DFT results

According to DFT-PBEsol, CsRb3Na2Li2Te4 (space group Fmm2) has a directionally averaged hole effective mass (harmonic mean) of 0.843 m_0.
According to MS1, TiBa2GeO6 (space group P4/mmm, #123) (remark: doubtful) has a directionally averaged hole effective mass (harmonic mean) of 1.164 m_0.
At the DFT (LDA) level, C4H11NO2 (space group P2_1/c, #14) (at 3 GPa) shows a directionally averaged hole effective mass (harmonic mean) of 1.296 m_0.
According to DFT-r2SCAN, Pd2TiZrSi2 (space group R3m, #160) has a directionally averaged hole effective mass (harmonic mean) of 0.694 m_0 and a median optical excitation energy of 2.858 eV.
According to DFT-r2SCAN, CsIF6 (space group R-3m) (remark: doubtful) has a directionally averaged hole effective mass (harmonic mean) of 5.010 m_0.
At the MS-B86bl level, ZnTe (space group F-43m) (+2.4% shear strain between [110] and [001]) shows a directionally averaged hole effective mass (harmonic mean) of 0.209 m_0, a ΔE vs. the undeformed cell of 1.894 meV/atom and a shear stress τ of 0.743 GPa. Measurements on unstrained ZnTe (F-43m) find a hole mass of 0.65 m_e (298 K).
At the DFT (LDA) level, α-GeSe shows a directionally averaged hole effective mass (harmonic mean) of 1.407 m_0.
At the DFT-HSE06 level, α-PbO (space group P4/nmm, #129) (-1% uniaxial strain along [100]) (remark: doubtful) shows a directionally averaged hole effective mass (harmonic mean) of 1.940 m_0.
At the DFT (LDA) level, PbAs2O6 (space group P-31m, #162) (at 7.5 GPa) shows a directionally averaged hole effective mass (harmonic mean) of 0.605 m_0.
According to DFT-HSE06, Cd3Zn3Se5Te (space group P3m1) (+0.8% biaxial strain in the (0001) plane) (remark: doubtful: two programs disagree under PBEsol) has a directionally averaged hole effective mass (harmonic mean) of 0.340 m_0.
At the DFT-PBEsol level, HfFr2Cl6 (space group P-3m1, #164) (remark: doubtful) shows a directionally averaged hole effective mass (harmonic mean) of 2.894 m_0.
According to DFT-r2SCAN, GaAsO4 (space group C2/m, #12) (remark: doubtful) has a directionally averaged hole effective mass (harmonic mean) of 5.900 m_0.
At the DFT-PBEsol level, NiSrSO6 (space group P312, #149) shows a directionally averaged hole effective mass (harmonic mean) of 2.504 m_0.
According to DFT-r2SCAN, ordered NaSe0.5S0.5 (space group P6_3mc, #186) (-1.6% biaxial strain in the (10-10) plane) has a directionally averaged hole effective mass (harmonic mean) of 0.801 m_0, a ΔE vs. the undeformed cell of 2.182 meV/atom and an average in-plane normal stress (+ tensile, − compressive) of -0.895 GPa.
According to DFT-r2SCAN, BiInNa2Cl6 (space group R3, #146) has a directionally averaged hole effective mass (harmonic mean) of 1.895 m_0.
According to HSE06+D3(BJ), C6H4Br2O2Se (space group Pc, #7) (at 1 GPa) (remark: doubtful) has a directionally averaged hole effective mass (harmonic mean) of 4.322 m_0.
According to DFT-r2SCAN, Rb2SiH5F (space group I4mm) has a directionally averaged hole effective mass (harmonic mean) of 1.568 m_0, a Hill-averaged shear modulus G_H of 10.13 GPa, an aggregate Young's modulus Y (VRH) of 25.93 GPa, a second-order elastic constant C11 of 36.95 GPa and a second-order elastic constant C12 of 12.89 GPa.
At the DFT (LDA) level, C6H4ClNO (space group P2_1, #4) (remark: doubtful) shows a directionally averaged hole effective mass (harmonic mean) of 2.560 m_0.
At the AK13 level, Zn4S2SeTe (space group Aem2, #39) (remark: doubtful) shows a directionally averaged hole effective mass (harmonic mean) of 0.555 m_0.
At the DFT-r2SCAN level, Sc2S3 (space group Fddd) shows a directionally averaged hole effective mass (harmonic mean) of 0.483 m_0.
According to DFT-PBEsol, ZnCdCs4Ge2 (space group C2/m, #12) (-3% biaxial strain in the (001) plane) has a directionally averaged hole effective mass (harmonic mean) of 0.364 m_0, a ΔE vs. the undeformed cell of 6.119 meV/atom and an average in-plane normal stress (+ tensile, − compressive) of -0.883 GPa.
At the DFT-r2SCAN level, Pb4GaTaO8 (space group Cmmm) shows a directionally averaged hole effective mass (harmonic mean) of 0.554 m_0 and a median optical excitation energy of 6.000 eV.
At the HSE06+D3 level, C2H4O2SSe (space group Pc) (-3% uniaxial strain along [010], other dimensions held) (remark: doubtful) shows a directionally averaged hole effective mass (harmonic mean) of 1.570 m_0.
According to DFT-r2SCAN, scheelite-type ZrGeO4 (-1.5% biaxial strain in the (001) plane) (remark: doubtful) has a directionally averaged hole effective mass (harmonic mean) of 1.505 m_0.